Simulation summary

[r2SCAN] SnZn5Ag7 [Imm2, No. 44]: width of the energy range where the principal components of Re ε differ in sign = 0.00 eV, ⟨ε_2^inter⟩ (800–2500 nm) = 66
[r2SCAN] IrY6Si2 [P-62m, No. 189]: magnetization = 0.078 T, spin polarization at E_F = 72 %
[HSE06] BiBaNa2H [P4/mmm, No. 123]: theoretical minimum direct band gap = 1.17 eV, theoretical energy gap including spin-orbit interaction = 0.00 eV
[r2SCAN+rVV10] C6H14Cl2Na2O9S2 [C2/c]: average Na Bader charge = 0.90 e, average H Bader charge = 0.23 e, average C Bader charge = 0.18 e, average O Bader charge = -1.35 e, average S Bader charge = 3.37 e, average Cl Bader charge = -0.32 e
[r2SCAN] Ga5Al2 [P4/mbm]: ⟨ε_2^inter⟩ (800–2500 nm) = 110
[r2SCAN] Ga2PtSc [Cmcm, No. 63]: main component V_zz of the EFG tensor at Sc = -2.97 ×10²¹ V/m², EFG asymmetry (Sc) = 0.91, Sc quadrupolar coupling constant C_Q (absolute value) = 15.8 MHz, frequency of the uppermost Sc NQR line = 3.08 MHz, main component V_zz of the EFG tensor at Ga = 3.13 ×10²¹ V/m², EFG asymmetry (Ga) = 0.12
[r2SCAN] SrRhSi2 [P21/m]: C44 = 71.0 GPa, C55 = 55.1 GPa, C66 = 64.2 GPa, C15 = -3.2 GPa, C25 = 16.2 GPa, C35 = -13.3 GPa
[r2SCAN+rVV10] Os2Y10Br15 [P-1, No. 2]: magnetization M = 0.0 μB/atom